DFT results

MgWO4 [P2/c], (11-1) surface, ending in O over O and MgWO2 / r2SCAN meta-GGA / surface energy per unit area: 0.53 J/m2
CuWO₄ (copper tungstate) [P1̄], (001) facet, O-terminated, with Cu beneath / r2SCAN meta-GGA / surface energy per unit area: 0.49 J/m2
Sc₄Y₂Ge₃O₂(101) surface [I4/mmm], ScO-terminated, with Y beneath / r2SCAN meta-GGA / surface energy per unit area: 1.26 J/m2
B₂S₃ (boron sulfide) [P2₁/c], (101) facet, terminated by S (out of BS), with B (out of BS), S, BS, B₄S₆, BS, S, BS, BS and S beneath / r²SCAN+rVV10 / surface energy per unit area: 0.20 J/m2
Hf2Ti3N4 [P-3m1], (10-13) surface, ending in Ti over HfN2, Ti and HfN2 / r2SCAN meta-GGA / surface energy per unit area: 1.67 J/m2
RhAg₂F₅(010) surface [Cmcm], terminated by 2 F, with 2 Ag beneath / r2SCAN meta-GGA / surface energy per unit area: 0.37 J/m2
(NH₄)₂PaF₇ (ammonium heptafluoroprotactinate) [P2₁/c], (100) facet, terminated by a half-occupied layer of H₂F₂, with H beneath / r²SCAN+rVV10 / surface energy per unit area: 0.38 J/m2
Bi₄RhLa₂(100) surface [P4̄m2], terminated by a half-occupied layer of LaBi₂, with LaRhBi₂ beneath / r²SCAN+rVV10 / surface energy per unit area: 0.92 J/m2
C₂₆H₂₂Bi₂Br₆S₄(1̄13) surface [P1̄], terminated by Br (out of H₄Br), with H, H₂S, 4 H (out of H₄Br) and 2 C beneath / r²SCAN+rVV10 / surface energy per unit area: 0.18 J/m2
CoAl4B2O10 [P21/c], (001) surface, ending in O over O and Al / r²SCAN+U / surface energy per unit area: 1.38 J/m2
Ru₂EuGe₂(101) surface [I4/mmm], terminated by a half-occupied layer of Eu, with Ru beneath / r2SCAN meta-GGA / surface energy per unit area: 1.87 J/m2
ErSi2 [P6/mmm], (10-11) surface, ending in Si over Er / r2SCAN meta-GGA / surface energy per unit area: 0.62 J/m2
ScSb3Te6 [R-3m], (0001) surface, ending in Te over 3 Te / r²SCAN+rVV10 / surface energy per unit area: 0.15 J/m2
TiNb5Ir2 [P-4m2], (110) surface, ending in half a plane of TiNb over 2 Nb / r2SCAN meta-GGA / surface energy per unit area: 2.84 J/m2
Y6Bi2SbTe3 [C2/m], (100) surface, ending in Y2BiTe over Y2SbTe / r²SCAN+rVV10 / surface energy per unit area: 0.59 J/m2
Sn₂Ni₂Mg(010) surface [Pmmn], Sn2Ni2Mg-terminated, with Sn2Ni2Mg beneath / r2SCAN meta-GGA / surface energy per unit area: 0.97 J/m2
CaSi₂B₂O₈(001) surface [P1̄], O-terminated, with 2 O beneath / r2SCAN meta-GGA / surface energy per unit area: 1.20 J/m2
Mg3PdO2(BO3)2 [C2/m], (111) surface, ending in O over half a plane of Mg2B2, 2 O, O and MgPd / r2SCAN meta-GGA / surface energy per unit area: 1.35 J/m2
InNdBaO₄(100) surface [P2₁/c], O-terminated, with Ba beneath / r2SCAN meta-GGA / surface energy per unit area: 1.20 J/m2
Ag₂GeSeS₂(010) surface [Cmc2₁], Ag₂Se-terminated, with Ge beneath / r2SCAN meta-GGA / surface energy per unit area: 0.24 J/m2
Ag2HgSnTe2Se2 [Fmm2], (010) surface, ending in half a plane of Ag2Te2 over HgSnSe2 / r²SCAN+rVV10 / surface energy per unit area: 0.46 J/m2
Sc₃P(100) surface [Pnma], Sc-terminated, with P beneath / r2SCAN meta-GGA / surface energy per unit area: 1.62 J/m2
FeScB₄(211) surface [Pbam], FeScB4-terminated, with FeScB4 beneath / r2SCAN meta-GGA / surface energy per unit area: 2.57 J/m2
Heusler InZrNi₂(100) surface [Fm3̄m], terminated by a half-occupied layer of Ni, with ZrIn beneath / r2SCAN meta-GGA / surface energy per unit area: 2.09 J/m2